Compound; Symmetry; Case; Method; Result
antiferrodistortive strontium titanate; -; manganese-on-titanium substitution, on 1 of 8 sublattice sites; GGA-PBEsol; "net spin moment of the cell 3 μB; largest spin moment on one atom 2.416 μB"
CuNi2Sn4; R-3m, no. 166; -; HSE06; density of states within about 0.2 eV of the Fermi level 0.265 states/eV per atom
Nb5WC2N4; P3m1; -; MGGAC; density of states within about 0.4 eV of the Fermi level 0.276 states/eV per atom
F6RaSr2; I4/mmm, no. 139; -; r²SCAN+rVV10; energy of formation -4.20 eV per atom
Al4Cu2IrNi; Cmm2, no. 35; neutral copper antisite on the aluminum site (site 2 of 3), supercell size: 32 atoms, reference: pure elements; r²SCAN; defect formation energy 0.30 eV
CrIn2O8Te; Cmmm, no. 65; nitrogen-on-oxygen substitution (next to 1 Cr), on 1 of 16 sublattice sites; r²SCAN; "lattice constant a 6.599 Å; lattice constant b 6.862 Å; lattice constant c 6.243 Å; mean distance from the doped site to its nearest neighbour 1.624 Å; change in volume per atom 0.441 %"
In3Ni; P42/mnm, no. 136; (100) slab, d_slab = 10.1 Å; HSE06; density of states within about 0.2 eV of the Fermi level 0.417 states/eV per atom
cubic perovskite strontium ferrate(IV); -; -; PBEsol+DMFT; "largest lasting moment of a d shell in the paramagnet 3.703 μB; largest instantaneous moment of a d shell 3.871 μB"